Ru(0001) (clean surface), C atom (bonded to 2 O and C, and to Ru of the surface) of intact adsorbed CF3COOH, coverage 0.99 per nm² / r²SCAN ΔSCF on r²SCAN+rVV10 geometries (remark: its lab check passed, but had no case like this) / binding energy Eb of the carbon 1s level with respect to the Fermi energy after calibration to one experimental line 286.23 eV
a-InGaZnO4 at a low density of 5.24 g/cm³, O atom (of a hydroxyl; neighbours Ga at 1.85 Å (which has 4 O), In at 2.15 Å (3 O); H at 0.998 Å; 1.0 Å from the defect) at interstitial H (charge -1; as a hydroxyl; nearest metals Ga at 2.5 Å, Zn at 2.5 Å, In at 2.7 Å, Zn at 3.0 Å and In at 3.1 Å) / r²SCAN ΔSCF (remark: a learned potential made the glass; it may ionize in a larger cell; metals trap two of the electrons, and in HSE06 such forms are almost never as stable as charge +1; includes a lasting rearrangement of the glass; without the cell's charged background, about 0.2 eV higher per unit of positive charge) / O 1s XPS binding energy shift vs. the mean over O atoms in the defect-free film 0.76 eV
adsorbed layer of NH on Al-terminated NiAl(100), 1.0 nm² cell / rev-vdW-DF2 (remark: the surface itself rearranges; lies above a mixture of thinner and denser layers in rev-vdW-DF2) / surface work function at 4.0 adsorbates/nm² 3.15 eV / Bader net charge per adsorbed species (mean) at 4.0/nm² -1.67 e
cubic zinc-blende AlN with 33.3% of the cations substituted by Mg and 16.7% by Ta, stress-free, one quasi-random Al24Mg16Ta8N48 cell / LDA (remark: not checked against measurements) / a lattice parameter 4.522 angstrom
amorphous TiO2 surface with an OH density of 4.1 nm⁻², HfCl4 adsorbed on a full inhibitor layer of trimethoxy(propyl)silane (bound by Si(nPr)(OMe)3 + H* → SiC5H13O2* + CH4O; 2.0 per nm²), 1.46 nm² cell, gas at 10 Pa / transition-state theory on HSE06-D3(BJ)//r²SCAN+rVV10 (remark: not checked against measurements; it binds more strongly between the inhibitors; one patch of a glass that a learned potential made; with estimated vibrations) / log10 of the equilibrium fractional coverage of the molecular (non-dissociated) precursor state at 250 °C, ignoring its reactions -0.9
Ru3LuB2 (space group P6/mmm) / r²SCAN (remark: not checked against measurements; the lattice has imaginary phonons at 295 K in one or more functionals) / Lu-s fraction of the projected DOS at the Fermi energy 1 % / Lu d-orbital share of the PDOS at EF 4 % / Ru-s fraction of the projected DOS at the Fermi energy 1 % / Ru p-orbital share of the PDOS at EF 2 % / Ru d-orbital share of the PDOS at EF 86 % / B p-orbital share of the PDOS at EF 7 %
SiHN(C(CH3)(NCH(CH3)2))(CH(CH3)2) bound to the (0001) facet of Co / r²SCAN+rVV10//rev-vdW-DF2 (remark: the same calculation in rev-vdW-DF2 missed its lab check; its magnetic state may differ from rev-vdW-DF2's) / formation energy ΔEf with respect to gaseous CH4, NH3, SiH4 and H2 5.34 eV
gaseous tris(dimethylamino)(methyl)silane (SiMe(NMe2)3), Si atom (bonded to 3 N and C), isolated molecule / r²SCAN ΔSCF on r²SCAN+rVV10 geometries / Si 2p3/2 core-electron binding energy (CEBE) relative to vacuum after calibration to a single measured line 106.05 eV / Si 2p3/2 chemical shift referenced to the silicon atom bonded to 4 H in the free SiH4 molecule -1.05 eV / initial-state term of ΔEB(Si 2p3/2) relative to Si attached to 4 H in SiH4 gas -0.37 eV / final-state contribution to the Si 2p3/2 core-level shift relative to Si bonded to 4 H in gas-phase SiH4 -0.68 eV
substitutional Al on one Si site 3.0 Å below the Si-terminated NiSi2(111) surface / RPBE on rescaled rev-vdW-DF2 geometries (remark: the same calculation in rev-vdW-DF2 missed its lab check on pure metals) / formation energy of substitutional Al on the Si site (referenced to the elemental solids) -0.77 eV / energy change on moving the impurity to this site from an equivalent site 4.6 Å below the surface -0.03 eV
uncovered Cu(111) surface, reaction HfCl4 → HfCl3* + Cl* (dissociative adsorption), 0.88 nm² cell / r²SCAN+rVV10 / transition-state interatomic distance of the Hf–Cl bond broken in the reaction 3.04 angstrom / minimum possible magnitude of the imaginary frequency at the saddle point 39 cm⁻¹
monoclinic zirconium dioxide (space group P2_1/c), mercury at the zirconium position, net spin 1 μB at charge -1 and 0 μB at charge -2 / DD-r²SCAN (remark: one charge is never the lowest (negative U); the carrier changes its orbital on the way; the host also self-traps holes; from an extrapolated curve; such barriers missed their lab check, and real ones can be far lower) / classical thermal barrier for hole capture from the 1D configuration-coordinate model, starting charge state -2 0.20 eV
Langmuir–Hinshelwood step NH3* + O* → NH2* + OH* on the (111) surface of Rh precovered with 9.9 O per nm², 1.01 nm² cell / r²SCAN+rVV10//rev-vdW-DF2 (remark: not checked against measurements; the layer rearranges into a higher form than its reference, and a lower one may exist; the search may have missed a lower arrangement of the layer; the slab's lower magnetic state isn't used) / ΔE_rxn (species adsorbed separately) 0.54 eV
P21/c ZrO2 with 3.12% of the cations replaced by Si, stress-free, one quasi-random Zr31SiO64 cell / r²SCAN / mean static k value at fixed strain 19.5 / lowest principal static dielectric constant at constant strain 16.4 / intermediate principal static κ at fixed strain 20.0 / ε_max^S (static, largest principal value) 22.1
amorphous MoO3 with 4.1 × 10¹⁴ OH/cm² (model of Mo native oxide), H2O adsorbed on a full inhibitor layer of (dimethylamino)trimethylsilane (bound by SiMe3(NMe2) + H* → SiC3H9* + C2H7N; 2.7 per nm²), 1.46 nm² cell / transition-state theory on r²SCAN+rVV10 (remark: this method missed its lab check on layers' densities and losses; one patch of a glass that a learned potential made) / Arrhenius Ea for molecular desorption at 250 °C 0.33 eV / log10(A_des / s⁻¹) for molecular desorption at 250 °C 15.7 / log10 of the rate constant for non-dissociative desorption in s⁻¹ at 150 °C 11.8 / log10 of the rate constant for non-dissociative desorption in s⁻¹ at 250 °C 12.5 / log10 of the rate constant for non-dissociative desorption in s⁻¹ at 350 °C 13.0
Mg-substituted wurtzite BeO (4.17% cation-site substitution), stress-free, one quasi-random Be46Mg2O48 cell / LDA (remark: not checked against measurements) / thickness-mode electromechanical coupling coefficient kt² 1.3 %
decomposition of adsorbed SiCl2CH3 to adsorbed CH3 and adsorbed SiCl2 on the Mo(110) surface / harmonic transition-state theory on optB88-vdW//rev-vdW-DF2 (remark: the same calculation in rev-vdW-DF2 missed its lab check on barriers; the barrier may be far too high, as the path may not begin at the reactant's lowest pose; further bonds break past the saddle) / log10 k_fwd (s⁻¹) at 200 °C -12.7 / log10 k_fwd (s⁻¹) at 300 °C -8.3 / log10 k_fwd (s⁻¹) at 400 °C -5.2 / common logarithm of the rate constant of the back reaction in s⁻¹ per site, at 300 °C and unit coverages -7.5
CH3CH2CH2* dissociation to CH3CHCH2* + H* at the (111) surface of nickel / harmonic transition-state theory on r²SCAN+rVV10//rev-vdW-DF2 (remark: the same calculation in rev-vdW-DF2 missed its lab check on barriers) / log10 k_fwd (s⁻¹) at 200 °C 11.7 / log10 k_fwd (s⁻¹) at 300 °C 11.9 / log10 k_fwd (s⁻¹) at 400 °C 12.1 / common logarithm of the rate constant of the back reaction in s⁻¹ per site, at 300 °C and unit coverages 7.7
monoclinic HfO2(-111) hydroxylated to 2.3 bridged and 2.3 terminal OH groups/nm², Hf atom (in C9H24HfN3; bonded to 3 N, and to 2 O of the surface) of the adsorbed product of the step O-H* + Hf(NEtMe)4 → O-Hf(NEtMe)3* + HNEtMe, coverage 0.76 per nm² / r²SCAN ΔSCF on r²SCAN+rVV10 geometries (remark: not checked against measurements; the product may have lower forms; less sure for a transition metal in a compound) / Hf 4f7/2 binding energy shift relative to Hf bonded to 4 N in gas-phase Hf(NEtMe)4 0.49 eV / initial-state part of the Hf 4f7/2 shift (relative to Hf bonded to 4 N in gaseous Hf(NEtMe)4) 1.34 eV / final-state (screening) part of the Hf 4f7/2 shift (relative to Hf bonded to 4 N in gaseous Hf(NEtMe)4) -0.85 eV
Sn-doped polar orthorhombic HfO2 (Pca2₁) with Sn on 25% of cation sites, stress-free, one quasi-random Hf24Sn8O64 cell / LDA (remark: not checked against measurements) / a lattice parameter 5.202 angstrom / unit-cell parameter b 4.975 angstrom / c-axis lattice constant 5.014 angstrom
gas-phase oxidative addition of Si2H6 to Ru(tmm)(CO)2 to give Ru(SiH3)2(tmm)(CO)2, tmm: trimethylenemethane / ωB97M-V//ωB97X-D3(BJ) / Eckart tunnelling correction κ for the highest-energy TS at 100 °C 1 / Eckart tunnelling correction κ for the highest-energy TS at 200 °C 1 / Eckart tunnelling correction κ for the highest-energy TS at 300 °C 1 / Eckart tunnelling correction κ for the highest-energy TS at 400 °C 1
TiN (space group Fm-3m), free-standing 0.61 nm thick (111) film, 5 atomic layers, both faces Ti-terminated, 300 K, current along [10-1] / r²SCAN (remark: not checked against measurements; magnetic here, unlike the bulk, perhaps spuriously) / ballistic conductance per unit width for a Fermi level shift of -0.2 eV 5.19 G₀/nm / ballistic conductance per unit width for a Fermi level shift of -0.1 eV 5.08 G₀/nm / ballistic conductance per unit width for a Fermi level shift of +0.1 eV 5.72 G₀/nm / ballistic conductance per unit width for a Fermi level shift of +0.2 eV 6.06 G₀/nm
sapphire (aluminum oxide), hydrogen at an interstitial site paired with hydrogen at an interstitial site, charge +2, C1 symmetry, local vibrational mode: the 2nd highest of 6, mainly a stretch of O-H / r²SCAN (remark: rough, as the stretch pulls hard on its neighbours) / harmonic isotopic wavenumber shift for H → D substitution at both H sites of the defect -872.8 cm⁻¹ / harmonic H/D frequency ratio with both H atoms of the defect replaced by D 1.372 / harmonic isotopic shift on replacing ¹⁶O with ¹⁸O at a site 0.99 Å from the defect's H -10.4 cm⁻¹
the reaction SiH2I2* → SiH2I* + I* on Ni-terminated δ-Ni2Si(100) (axes b < a < c) / harmonic transition-state theory on r²SCAN+rVV10//rev-vdW-DF2 (remark: the same calculation in rev-vdW-DF2 missed its lab check on barriers; it probably has a faster way to split) / base-10 logarithm of the reactive sticking coefficient at 300 °C 0.0
reaction 3 IrCp(CO)2(g) + 5/3 Si3H8(g) → Ir3Si5(s) + 3 CpH(g) + 6 CO(g) + 31/6 H2(g) / RPBE//rev-vdW-DF2 (remark: this method missed its lab check, putting depositions too far uphill) / ΔE_elec of reaction -1.45 eV / thermodynamic driving force as ΔG of reaction at 200 °C, each gas at 1 bar -7.15 eV / thermodynamic driving force as ΔG of reaction at 300 °C, each gas at 1 bar -8.24 eV / thermodynamic driving force as ΔG of reaction at 400 °C, each gas at 1 bar -9.33 eV
Hf in place of one Ni atom 0.3 Å below the Ni/Si-terminated NiSi(111) surface, axes b < a < c, Hf relaxes off the site / rev-vdW-DF2 (remark: this method missed its lab check on pure metals; reference state: metastable, as a structure with a displaced host atom lies lower) / energy change on moving the impurity to this site from an equivalent site 4.0 Å below the surface -1.50 eV
bixbyite indium(III) oxide, missing indium atom, charge -2, spin 1/2, on the In site with 6 O at a mean 2.19 Å, about C1 symmetry, nucleus: In with 6 O at 2.11 to 2.24 Å, 2.23 Å from the atom with the most spin / DD-PBE0 on HSE06 geometries (remark: this charge is never the stable one; the isotropic part lacks core polarization) / Fermi contact hyperfine parameter a of ¹¹⁵In -140 MHz / axial hyperfine parameter b for indium-115 (with A∥ = a + 2b) 0.60 MHz
aqueous-phase addition reaction [MoO4]²⁻ + C6H6O → [MoO3(C6H5O)(OH)]²⁻, ligand, in any protonation state: phenolate / DLPNO-CCSD(T)/CBS//B3LYP-D4 plus ωB97M-V/SMD solvation with no outer waters (remark: not checked against measurements, and ωB97M-V/SMD's mean absolute error on binding constants is 8.1 log units) / log K at 25 °C -8.7
GaAs (gallium(III) arsenide) (space group F-43m), in compression along [110], other stresses relaxed / r²SCAN / elastic strain energy per atom under a compressive strain of 0.8% 0.6 meV atom⁻¹ / elastic strain energy per atom under a compressive strain of 2% 3.6 meV atom⁻¹ / elastic strain energy per atom under a compressive strain of 4% 15.0 meV atom⁻¹ / elastic strain energy per atom under a compressive strain of 6% 35.3 meV atom⁻¹ / elastic strain energy per atom under a compressive strain of 8% 65.3 meV atom⁻¹ / elastic strain energy per atom under a compressive strain of 10% 106.3 meV atom⁻¹
the gas-phase ion-pair formation e⁻ + Ni(PF3)2 → Ni(PF3)⁺ + PF3⁻ + e⁻ / B2GP-PLYP-D3(BJ)//ωB97X-D3(BJ) (remark: not checked against measurements; the double hybrid and the other functionals disagree) / thermodynamic threshold energy at 0 K 10.53 eV
Si (silicon), manganese at an interstitial site paired with substitutional boron, charge 0, spin 2, about Cs symmetry, nucleus: Si with 1 B at 2.08 Å and 3 Si at 2.39 Å, 4.32 Å from the atom with the most spin / HSE06 (remark: the isotropic part lacks core polarization) / Fermi-contact hyperfine coupling a for silicon-29 -9.39 MHz / anisotropic ²⁹Si hyperfine constant b (A∥ = a + 2b) -0.53 MHz
the gas-phase abstraction SnCl2 + H → SnCl + HCl / PBE0-D3(BJ)//ωB97X-D3(BJ) / ΔH_rxn at 298 K -25.5 kJ mol⁻¹
the gas-phase abstraction Ir(acac)(CO)2 + CH3 → Ir(CH3C(O)CHC(CH2)O)(CO)2 + CH4, acac: acetylacetonate / ωB97M-V//ωB97X-D3(BJ) (remark: this method missed its lab check on transition metals' reaction enthalpies) / ΔH_rxn at 298 K -43.8 kJ mol⁻¹ / ΔG of reaction at 100 °C and 1 bar -41.3 kJ mol⁻¹ / ΔG of reaction at 200 °C and 1 bar -40.8 kJ mol⁻¹ / ΔG of reaction at 300 °C and 1 bar -40.3 kJ mol⁻¹ / ΔG of reaction at 400 °C and 1 bar -39.7 kJ mol⁻¹